DFT results

Formula	Symmetry	System	Theory	Remark	Result
monoclinic Mg₂IrZn₂	C2/c	(001)-oriented surface, 13.2 Å film	HSE06	-	calculated band gap 0.0 eV
YCuSi3	P2/m	(110) surface, 8.4 Å film	HSEsol	-	density of states within about 0.2 eV of the Fermi level 0.162 states/eV per atom
orthorhombic BaCu₂S₂	Pnma	(001)-oriented surface, 5.1 Å film	LDA	-	ionization energy 4.0 eV
tetragonal HfPt₂	I4/mmm	(110)-oriented surface, 12.1 Å film	HSE06	-	work function 4.4 eV
pyrite-type MgSe₂	-	substitutional I impurity at the Se site, 1 in 16	LDA	doubtful: it includes the strain energy of another functional's geometry	substitution energy 0.3 eV
CuAu-type NiPt	-	-	PBEsol	-	lattice constant a 2.681 Å; lattice constant c 3.569 Å; density 16.42 g/cm³; mean distance to the nearest neighbour 2.604 Å; mean distance from Ni to its 12 nearest neighbours 2.630 Å
orthorhombic Ti₃VO₈	Immm	-	HSE06	-	calculated band gap 2.3 eV
monoclinic TaMoSe₄	C2/m	-	r²SCAN+D3(BJ)	-	calculated band gap 0.0 eV
monoclinic Cs₂MoO₂S₂	C2/c	(001)-oriented surface, 13.1 Å film	SG4	-	ionization energy 5.4 eV
orthorhombic Sc₂PtPdGa₄	Amm2	-	PBEsol	without LO-TO splitting	highest zone-center phonon 241 cm⁻¹
monoclinic TiHf₅NbC₇	Cm	neutral C vacancy (site 5 of 7), 42-atom cell, from the pure elements	HSE06	doubtful: it includes the strain energy of another functional's geometry	formation energy 1.2 eV
tetragonal Cu₂ZnGeTe₄	I-42m	substitutional Ir impurity at the Cu site, 1 in 8	r²SCAN+D3(BJ)-ATM	-	substitution energy 1.7 eV
Al3Ga2N3As2	C2	-	PBEsol	-	electron effective mass 0.13 electron masses
monoclinic HfSSe	C2/c	2D sheet, 2 layers	HSE12s	-	electron affinity 5.0 eV
rhombohedral KNaSr₂Br₆	R3	-	PBEsol+D3	-	hole mass (harmonic mean over directions) 1.012 m_e
monoclinic Ca₃Pd₇Ag₂	C2/m	neutral Pd vacancy (6-fold site), 36-atom cell	r²SCAN+SOC	-	density of states within about 0.4 eV of the Fermi level 0.393 states/eV per atom